{"compound": "CoMn", "space_group": "Pm-3m, #221", "system": "+1.5% biaxial strain parallel to (111)", "method": "PET-OMat-S (machine-learned potential)", "E(ε) − E(0) [meV per atom]": 5.631, "average in-plane normal stress (+ tensile, − compressive) [GPa]": 5.149}
{"compound": "Ge3Si5", "space_group": "P3m1, #156", "system": "-1.5% biaxial strain parallel to (0001)", "method": "PET-MAD-S 1.6 (machine-learned potential)", "E(ε) − E(0) [meV per atom]": 6.094, "average in-plane normal stress (+ tensile, − compressive) [GPa]": -3.157}
{"compound": "Al2ZnO4 spinel", "space_group": "Fd-3m, #227", "system": "+1.2% biaxial strain parallel to (001)", "method": "SevenNet-0 (machine-learned potential)", "E(ε) − E(0) [meV per atom]": 2.044, "average in-plane normal stress (+ tensile, − compressive) [GPa]": 2.764}
{"compound": "ZnS", "space_group": "P63mc, #186", "system": "strained +2.25% in shear between [1-100] and [0001]", "method": "Stillinger-Weber (force field)", "E(ε) − E(0) [meV per atom]": 0.650, "stress in shear [GPa]": 0.478}
{"compound": "GaScO3", "space_group": "P63/mmc, #194", "system": "uniaxial strain ∥ [0001]: +2%", "method": "PBE", "E(ε) − E(0) [meV per atom]": 2.762, "stress along the uniaxial loading direction (positive for tension) [GPa]": 3.981}
{"compound": "CuLiO2", "space_group": "P3m1, #156", "system": "strained +3.6% in shear between [11-20] and [0001]", "method": "PBEsol", "remark": "doubtful: the cell may not be fully relaxed", "E(ε) − E(0) [meV per atom]": 0.017, "stress in shear [GPa]": -0.036}
{"compound": "Ni2CrMo", "space_group": "P4/mmm, #123", "system": "+2.4% biaxial strain in (001), no Poisson relaxation", "method": "PET-MAD-S 1.6 (machine-learned potential)", "E(ε) − E(0) [meV per atom]": 22.38, "average in-plane normal stress (+ tensile, − compressive) [GPa]": 11.81}
{"compound": "VTiO4", "space_group": "I-4m2, #119", "system": "+3.6% biaxial strain parallel to (001)", "method": "PET-OMat-S (machine-learned potential)", "E(ε) − E(0) [meV per atom]": 21.23, "average in-plane normal stress (+ tensile, − compressive) [GPa]": 7.523}
{"compound": "ZnMgO2", "space_group": "R-3m, #166", "system": "uniaxial strain ∥ [11-20]: +0.5%", "method": "rigid-ion Morse (force field)", "E(ε) − E(0) [meV per atom]": 0.194, "stress along the uniaxial loading direction (positive for tension) [GPa]": 1.314}
{"compound": "2H-PbI2", "space_group": "P-3m1", "system": "-2.25% biaxial strain in the (0001) plane, other dimensions held", "method": "PET-OMat-S+D3(BJ) (machine-learned potential)", "E(ε) − E(0) [meV per atom]": 4.664, "average in-plane normal stress (+ tensile, − compressive) [GPa]": -0.835}
{"compound": "stannite SnCdCu2S4", "space_group": "I-42m, #121", "system": "+2.4% biaxial strain parallel to (001)", "method": "PBEsol", "E(ε) − E(0) [meV per atom]": 5.115, "average in-plane normal stress (+ tensile, − compressive) [GPa]": 1.702}
{"compound": "RbBr", "space_group": "Pm-3m, #221", "system": "strained +6.75% in shear between [001] and [110]", "method": "PBEsol", "E(ε) − E(0) [meV per atom]": 3.612, "stress in shear [GPa]": 0.515}